We ran PET-MAD-S 1.6 (machine-learned potential) on Ni2GaBi (space group Pmc21) (+2.4% uniaxial strain along [001]) and found that its mean atomic volume is 16.4 Å³ per atom.

We ran DFT-PBE on TaW4Mo3 (space group Cmmm, No. 65) and found that its mean atomic volume is 16.3 Å³ per atom.

We ran DFT-PBE on In3PSb2 (space group I4/mmm, No. 139) (under uniaxial strain of -0.8% in the [100] direction) and found that its mean atomic volume is 26.5 Å³ per atom.

When CuAu-ordered Ga0.5In0.5Sb (space group P-4m2, No. 115) (under 1.5 GPa pressure) is calculated with MACE-MPA-0 (machine-learned potential), the mean atomic volume is 31.8 Å³ per atom.

When GeSi11 (space group P3m1) is calculated with GFN1-xTB (tight binding), the mean atomic volume is 22.2 Å³ per atom.

We ran revPBE on WVO4 (space group Cmmm, No. 65) and found that its mean atomic volume is 11.0 Å³ per atom.

When Ni3Zn3GaSb (space group Amm2) is calculated with SevenNet-l3i5 (machine-learned potential), the mean atomic volume is 14.1 Å³ per atom.

We ran DFT-PBE on Co5Rh (space group Pmm2, No. 25) and found that its mean atomic volume is 11.6 Å³ per atom.

When ordered Ge0.25Si0.75O2 (space group Fmm2, No. 42) (under 3 GPa pressure) is calculated with DFT-PBEsol, the mean atomic volume is 18.1 Å³ per atom.

We ran EAM (force field) on Fe2Co2Pd3 (space group I4mm, No. 107) and found that its mean atomic volume is 12.9 Å³ per atom.

We ran MACE-MPA-0 (machine-learned potential) on Hf3Nb2Cr3N8 (space group Pm) and found that its mean atomic volume is 10.4 Å³ per atom.

We ran DFT-PBE on LiPSe2 (space group Cc, No. 9) and found that its mean atomic volume is 22.0 Å³ per atom.

When AuNaTe4 (space group P2/c, No. 13) (under 8 GPa pressure) is calculated with DFT-PBE, the mean atomic volume is 26.3 Å³ per atom.

We ran MACE-MPA-0 (machine-learned potential) on ordered Ir2Ge0.5Si0.5 (space group P-6m2, No. 187) and found that its mean atomic volume is 14.2 Å³ per atom.

We ran DFT-PBEsol on Pb3Ge2Te5 (space group R-3m, No. 166) and found that its mean atomic volume is 30.2 Å³ per atom.

When Hf2ZrSe4Te2 (space group C2/m) (+3.6% biaxial strain in the (100) plane) is calculated with PBE+D3(BJ), the mean atomic volume is 27.5 Å³ per atom.